Hf2ZrS6 [R-3], -1% biaxial strain in the (0001) plane / PBE+D3(BJ) / E_strain: 2.435 meV/atom / mean in-plane stress σ_∥ (positive = tensile): -1.735 GPa
TaFeGe [P-62m], spins alternating (0001) planes / r²SCAN+rVV10 / mean density of states in a window of roughly ±0.4 eV centred on E_F: 0.463 states/eV per atom / maximum spin magnetic moment on a single atom: 2.276 μ_B / energy relative to the ferromagnetically initialized state: -75.74 meV per Fe atom